DFT results

wurtzite AlN [P63mc], Au on Al's site, charge -1, spin 1/2, about C3v symmetry, nucleus: N with 3 Al at 1.81 to 1.84 Å and 1 Au at 2.20 Å, 2.2 Å from the atom with the most spin, mean of 3 alike by DD-PBE0 on HSE06 geometries -> ¹⁴N isotropic hyperfine coupling constant 2.56 MHz, nitrogen-14 anisotropic hyperfine parameter (A∥ − a)/2 3.27 MHz, quadrupolar coupling constant CQ for nitrogen-14 1.62 MHz, net unpaired spin inside the atomic Voronoi polyhedron 0.060 electrons
gallium mononitride, Sc-on-Ga substitution adjacent to an interstitial F atom, charge 0, spin 1/2, about Cs symmetry, nucleus: N with 3 Ga at 1.89 to 1.95 Å and 1 F at 2.17 Å, with the most spin by r2SCAN on HSE06 geometries (remark: this charge is never the stable one; in a test radical the isotropic part was over 25% off the all-electron value) -> ¹⁴N isotropic hyperfine coupling constant 58.6 MHz, nitrogen-14 anisotropic hyperfine parameter (A∥ − a)/2 38.6 MHz